Computed values

r²SCAN gives La2PdZn3Ga4 (space group P-4m2) a 3d orbital population per Zn atom (occupied states) of 9.9, a band center ε_3d − EF of occupied Zn states of -7.51 eV, a 4s orbital population per Ga atom (occupied states) of 1.3, a band center ε_4s − EF of occupied Ga states of -6.38 eV, a 4p orbital population per Ga atom (occupied states) of 2.6 and a band center ε_4p − EF of occupied Ga states of -2.58 eV.
r2SCAN+U+rVV10 gives trigonal Cs3MoCl6 (space group P-31c, no. 163) a 5p orbital population per Cs atom (occupied states) of 6.0, a normalized first moment of the occupied Cs 5p projected density of states about the VBM of -6.81 eV, a 4d orbital population per Mo atom (occupied states) of 4.5, a normalized first moment of the occupied Mo 4d projected density of states about the VBM of -2.28 eV, a 3p orbital population per Cl atom (occupied states) of 5.6 and a normalized first moment of the occupied Cl 3p projected density of states about the VBM of -1.83 eV.